Computed values

The initial uptake of dicarbonyl(methylcyclopentadienyl)(nitrosyl)molybdenum with no inhibitor on amorphous WO₃ (a proxy for native W oxide) versus amorphous SiO₂ at OH surface densities of 4.1 and 4.1 nm⁻² respectively (precursor partial pressure 10 Pa) was studied in transition-state theory on optB88-vdW//r²SCAN+rVV10 (no better than guessing on published processes) (remark: r2SCAN+rVV10 missed its lab check on sticking probabilities; first steps on ideal surfaces, not a film's selectivity; one patch of a glass that a learned potential made; the slab has a lower form; this approach missed its lab check on selectivity; uptake on oxidised W may be too low), where its log₁₀ of the uptake selectivity ratio, oxidized W over SiO₂, at 250 °C equals 6.1 and its log₁₀ of the uptake selectivity ratio, oxidized W over SiO₂, at 350 °C equals 5.1.